Q: What does HSE06 hybrid DFT give for B2CaInO6 [R-3, #148]?
A: The calculated gap of one spin is 6.38 eV.

Task: estimate the HSE06 hybrid DFT result for B2BaLaO6 [C2/c, #15].
Answer: calculated gap of one spin 7.01 eV